{"compound": "N–Pd pair (neutral atoms, isolated)", "system": "lowest-lying state found, measured from the free-atom dissociation limit", "method": "scalar-relativistic LDA", "remark": "not checked against measurements", "interaction energy (0.15 Å apart) [eV]": 10545.5, "interaction energy (0.2 Å apart) [eV]": 6176.5, "interaction energy (0.25 Å apart) [eV]": 3861.4, "interaction energy (0.3 Å apart) [eV]": 2517.7, "interaction energy (0.35 Å apart) [eV]": 1711.6, "interaction energy (0.4 Å apart) [eV]": 1210.4}
{"compound": "reaction SiH4(g) → SiH3(g) + H(g)", "method": "B2GP-PLYP-D3(BJ)//ωB97X-D3(BJ)", "remark": "not checked against measurements", "bond dissociation energy at 0 K [eV]": 3.82}
{"compound": "product complex of the gas-phase ligand exchange InCp + Al(CH3)3 → In(CH3) + Al(CH3)2Cp", "system": "spin singlet", "method": "ωB97X-D3(BJ)", "Al-C distance (bond that the reaction forms) [Å]": 2.08, "Al-C Mayer bond order (bond that the reaction forms)": 1.15}
{"compound": "interstitial oxygen in amorphous indium gallium oxide (In:Ga = 1:1)", "system": "peroxide-type site, coordination in charge state 0: O_a (Ga 1.90 Å, In 2.18 Å, In 2.53 Å), O_b (In 2.13 Å, In 2.43 Å)", "method": "DFT (r2SCAN)", "remark": "a learned potential made the glass; not checked against measurements, and a related check on crystals missed; one site in one model", "transition level above valence band (0/-2) [eV]": 0.63}
{"compound": "Ge (Fd-3m) with In on 0.463% of the Ge sites (2.0×10²⁰ cm⁻³)", "system": "periodic array of neutral dopants, at the undoped r2SCAN lattice, no spin-orbit coupling, conduction band edge taken at L", "method": "DFT (r2SCAN)", "remark": "not checked against measurements", "Fermi level below the valence band edge (undoped host with as many holes in rigid bands) [eV]": 0.153, "density of states at the Fermi level (undoped host with as many holes in rigid bands) [per eV per cm³]": 2.1e+21}
{"compound": "gas-phase reaction SiH3Cl + HF → SiH2FCl + H2", "method": "PBE0-D3(BJ)", "reaction enthalpy at 298 K [kJ/mol]": -115.4, "reaction entropy at 298 K and 1 bar [J/(mol K)]": -13}
{"compound": "gas-phase reaction SiH3Br → SiH2 + HBr", "method": "transition-state theory on r2SCAN-D4//ωB97M-V with Lindemann falloff", "remark": "the same calculation in ωB97M-V missed its lab check on main-group rates; the saddle lies below the separated products", "log10 of the rate constant in s⁻¹ (300 °C, in 100 Pa of N2)": -16.2}
{"compound": "3-atom In cluster on α-cristobalite SiO2(101) at 4.9 F nm⁻²", "system": "most favorable adsorption geometry found, cluster unreacted with the surface", "method": "rev-vdW-DF2", "remark": "the same calculation in r2SCAN+rVV10 missed its lab check; rests on an intact structure that is metastable against reacting with the surface; the flat form isn't level", "binding energy per atom against isolated adatoms (positive if bound) [eV]": 0.82, "energy to detach one atom as an isolated adatom [eV]": 1.36, "binding energy per atom against free atoms (positive if bound) [eV]": 1.09}